DFT results

| Crystal | Symmetry | Case | Functional | Result |
|---|---|---|---|---|
| trigonal Sc2CrN3 | P-3m1, #164 | compare: elements | LDA | volume in LDA 9.77 Å³ per atom; formation energy in LDA -1.789 eV per atom; largest moment on an atom in LDA 1.78 μB |
| Pa2GeS | R-3m | compare: elements | LDA | volume in LDA 21.72 Å³ per atom; formation energy in LDA -1.091 eV per atom |